1. Ag3Au [P63/mmc]: PBEsol D(E) averaged from about 0.2 eV below to about 0.2 eV above EF 0.306 states/eV per atom
2. ZrHfSe4 [R-3m], (11-20)-oriented surface, 7.4 Å slab: PBEsol D(E) averaged from about 0.2 eV below to about 0.2 eV above EF 0.286 states/eV per atom